Calculated properties

Si0.5Ge0.5(100)-(2×1), one Cl on each dimer atom, with 3.3 Cl nm⁻² subsequently substituted by F, reaction Cl(surface) + 1/2 F2(g) → F(surface) + 1/2 Cl2(g), 1.23 nm² supercell by r2SCAN+rVV10 (remark: this method missed its lab check on metals; one random arrangement of the alloy) -> mean reaction energy between zero coverage and this coverage -2.02 eV
(2×1) Si(100) with H on every dimer atom, one each, plus 1.7 adsorbed HCl per nm², reaction HCl(g) → HCl(surface, split or whole), 1.18 nm² supercell by HSE06//r2SCAN+rVV10 (remark: r2SCAN+rVV10 missed its lab check on metals; a rebuilt layer, which a real surface needn't reach) -> mean reaction energy between zero coverage and this coverage -0.77 eV, avg. reaction energy, initial coverage 0.8 nm⁻², final coverage as stated -0.77 eV
S-covered Mo(100) at a coverage of 1.3 S atoms/nm², starting from the clean surface, reaction S(g) → S(surface), 0.79 nm² supercell by rev-vdW-DF2//r2SCAN+rVV10 (remark: r2SCAN+rVV10 missed its lab check; a rebuilt layer, which a real surface needn't reach; r2SCAN+rVV10's magnetism here may be an artefact) -> mean reaction energy between zero coverage and this coverage -6.66 eV
I-covered Al(110) at a coverage of 4.4 I atoms/nm², starting from the clean surface, reaction 1/2 I2(g) → I(surface), 0.90 nm² supercell by RPBE//r2SCAN+rVV10 (remark: r2SCAN+rVV10 missed its lab check) -> mean reaction energy between zero coverage and this coverage -1.27 eV, avg. reaction energy, initial coverage 2.2 nm⁻², final coverage as stated -1.24 eV
pristine m-HfO2(-111) after substitution of S for 3.1 O/nm², reaction O(surface) + 1/2 S2(g) → S(surface) + 1/2 O2(g), 1.31 nm² supercell by HSE06//r2SCAN+rVV10 (remark: not checked against measurements) -> mean reaction energy between zero coverage and this coverage 1.48 eV
initially unpassivated, dimerized germanium (100) in the buckled p(2×2) structure, after adsorbing 9.4 hydrogen atoms per nm², reaction 1/2 H2(g) → H(surface), 1.28 nm² supercell by (RPA+rSE)@PBEsol//r2SCAN+rVV10 (remark: r2SCAN+rVV10 missed its lab check on metals; a rebuilt layer, which a real surface needn't reach) -> mean reaction energy between zero coverage and this coverage -0.40 eV
initially bare W(110), after adsorbing 10.6 H per nm², reaction H(g) → H(surface), 0.85 nm² cell by RPBE//r2SCAN+rVV10 (remark: r2SCAN+rVV10 missed its lab check) -> mean reaction energy between zero coverage and this coverage -2.89 eV
surface obtained from clean α-Al2O3(0001) by exchanging 0.7 O/nm² for 2 Br apiece, reaction O(surface) + 2 HBr(g) → 2 Br(surface) + H2O(g), 1.37 nm² supercell by rev-vdW-DF2//r2SCAN+rVV10 (remark: not checked against measurements) -> mean reaction energy between zero coverage and this coverage -1.67 eV
O adsorbed on clean diamond C(100)-2×1 with unbuckled dimers, 15.8 atoms/nm², reaction H2O(g) → O(surface) + H2(g), 1.01 nm² supercell by RPBE//r2SCAN+rVV10 (remark: r2SCAN+rVV10 missed its lab check on metals; a rebuilt layer, which a real surface needn't reach; r2SCAN+rVV10's magnetism here may be an artefact) -> mean reaction energy between zero coverage and this coverage -0.17 eV
clean GaAs(110) surface after uptake of 3.0 Cl atoms/nm², reaction 1/2 Cl2(g) → Cl(surface), 1.35 nm² supercell by rev-vdW-DF2//r2SCAN+rVV10 (remark: r2SCAN+rVV10 missed its lab check on metals; a rebuilt layer, which a real surface needn't reach) -> mean reaction energy between zero coverage and this coverage -1.72 eV, avg. reaction energy, initial coverage 1.5 nm⁻², final coverage as stated -1.90 eV
clean GaN(10-10) surface after uptake of 2.0 F atoms/nm², reaction HF(g) → F(surface) + 1/2 H2(g), 0.99 nm² supercell by HSE06//r2SCAN+rVV10 (remark: not checked against measurements) -> mean reaction energy between zero coverage and this coverage 0.02 eV
O-decorated MoS2 single layer, 8.6 O adatoms per nm², reaction O(g) → O(surface), 1.40 nm² supercell by HSE06//r2SCAN+rVV10 (remark: not checked against measurements; a rebuilt layer, which a real surface needn't reach) -> mean reaction energy between zero coverage and this coverage -3.68 eV
initially bare α-MoO3(010), after replacing 10.8 O per nm² by 2 F each, reaction O(surface) + 2 HF(g) → 2 F(surface) + H2O(g), 1.29 nm² cell by RPBE//r2SCAN+rVV10 (remark: not checked against measurements; a rebuilt layer, which a real surface needn't reach; the slab may be too thin) -> mean reaction energy between zero coverage and this coverage -0.47 eV, avg. reaction energy, initial coverage 7.0 nm⁻², final coverage as stated -0.19 eV
Br-covered Pt(111) at a coverage of 5.0 Br atoms/nm², starting from the clean surface, reaction Br(g) → Br(surface), 0.80 nm² supercell by rev-vdW-DF2//r2SCAN+rVV10 (remark: r2SCAN+rVV10 missed its lab check; r2SCAN+rVV10's magnetism here may be an artefact) -> mean reaction energy between zero coverage and this coverage -2.65 eV
rutile SnO2 with 7.0 substitutions per nm² (2 Cl for one O) on its originally clean (110) facet, reaction O(surface) + 2 HCl(g) → 2 Cl(surface) + H2O(g), 1.29 nm² supercell by HSE06//r2SCAN+rVV10 (remark: not checked against measurements; a rebuilt layer, which a real surface needn't reach; sensitive to the slab's thickness) -> mean reaction energy between zero coverage and this coverage -0.70 eV, avg. reaction energy, initial coverage 4.7 nm⁻², final coverage as stated 0.74 eV
wurtzite ZnO(0001) hydroxylated with 5.6 bridging OH per nm², after substitution of 5.5 OH per nm² by Br, reaction OH(surface) + HBr(g) → Br(surface) + H2O(g), 1.08 nm² supercell by rev-vdW-DF2//r2SCAN+rVV10 (remark: not checked against measurements; the polar slab has an unscreened field) -> mean reaction energy between zero coverage and this coverage -1.09 eV, avg. reaction energy, initial coverage 3.7 nm⁻², final coverage as stated -0.81 eV